Calculated properties

Compound, Space group, Case, Functional, Remark, Result
CrPd6Zn, Pmmm, -, PBEsol+DMFT, -, largest lasting moment of a d shell in the paramagnet 4.096 μB; largest instantaneous moment of a d shell 4.223 μB
HfTiSi4, F222, -, r2SCAN, -, density of states within about 0.2 eV of the Fermi level 0.319 states/eV per atom
SnTiHf2S8, "C2/m, monoclinic", -, MACE-MPA-0+D3(BJ) (machine-learned potential), -, shear modulus (Hill average) 26.84 GPa; Young's modulus (Hill average) 67.33 GPa; Poisson's ratio (Hill average) 0.254
(10-10) Sn4CuAuCo2 surface, "P-3m1, trigonal", 3.5 Å slab, HSE06, doubtful: it includes the strain energy of another functional's geometry, surface energy 0.49 J/m2
(101) Ti6CSb2 surface, "Fm-3m, cubic", 9.6 Å slab, HSE06, -, work function 4.01 eV
(010) Cd3PbSe2Te2 surface, "Amm2, orthorhombic", 5.0 Å slab, HSEsol, -, theoretical band gap 1.45 eV
CuCo, "P3m1, trigonal", "Ni at the Cu position (site 4 of 4), 25% Ni substitution", AM05, -, density of states within about 0.4 eV of the Fermi level 0.835 states/eV per atom; spin polarisation near the Fermi level -47.19 %; net spin moment of the cell 6.632 μB; largest spin moment on one atom 1.710 μB
Zn3Au2Sc2, -, "(100) film, ca. 9 Å thick, in the ordered crystal's own setting, outermost Au sites occupied by Cu", HISS, -, theoretical band gap 0.00 eV
FeBaO6I, "P312, trigonal", -, HSE12s, not the ground state, theoretical band gap 3.78 eV
Na2BSO4F3, "P-1, triclinic", "Mg at the Na position (next to 3 F and 3 O), substituted fraction x = 1/8", LDA, doubtful: it includes the strain energy of another functional's geometry, substitution energy 2.77 eV
wurtzite-stannite copper cadmium germanium sulfide, -, "Bi at the Cd position, substituted fraction x = 1/4", HSE06, doubtful: it includes the strain energy of another functional's geometry, substitution energy 2.43 eV
Mn2CoAl3, P4/mmm, "Cd substituting for Al (12-fold site), 1 in 12", MACE-MPA-0 (machine-learned potential), -, substitution energy 1.72 eV
AlIn2Se3, P1, -, rev-vdW-DF2, -, theoretical band gap 0.69 eV
Sn2AuLi2, "Fddd, orthorhombic", "Pt at the Au position, substituted fraction x = 1/6", PET-OMat-S (machine-learned potential), -, substitution energy -0.56 eV
ZrSbSe, "Immm, orthorhombic", -, PBEsol, -, elastic Debye temperature 318.2 K
TaCa6O8, "I4/mmm, tetragonal", "N at the O position (6-fold site), substituted fraction x = 1/16", HSE06, -, density of states within about 0.4 eV of the Fermi level 0.240 states/eV per atom
Al3Ir2La, "P6/mmm, hexagonal", "neutral Al antisite on the Ir site, 36-atom cell, μ_i = μ_i(pure element)", r2SCAN, -, formation energy 1.30 eV
(010) KCO2H surface, "Cmcm, orthorhombic", 10.2 Å slab, HLE17, -, electron affinity 3.20 eV
Zn3Pt2Sr, "P6/mmm, hexagonal", "neutral Sr interstitial, 36-atom supercell", r2SCAN, -, largest shift of a host atom 1.377 Å
Ru2SrGeAs, "I4mm, tetragonal", -, r2SCAN, -, volume 19.2 Å³/atom
TmSeO3Cl, Pnma, -, TM, -, magnetic moment 0.33 μB/atom
GaY2Te, "Cmcm, orthorhombic", -, r²SCAN+SOC, doubtful: it includes the strain energy of another functional's geometry, formation energy -1.21 eV/atom
V6AsP, Pm-3, -, mBEEF, doubtful: it includes the strain energy of another functional's geometry, energy of mixing from V3P and V3As in the Pm-3n structure 7.486 meV/atom
V3Mo3Sb2, R32, "(10-10) surface, 4.1 Å film", r²SCAN+SOC, -, work function 4.07 eV